Computed values

monoclinic ZrO2 in P21/c, Nb on Zr's site next to interstitial H, charge +1, spin 1/2, about C1 symmetry | PBEsol on HSE06 geometries | net spin on all the H atoms 0.02 electrons | net spin on all the Nb atoms 0.66 electrons | net spin on all the O atoms 0.22 electrons | net spin on all the Zr atoms 0.10 electrons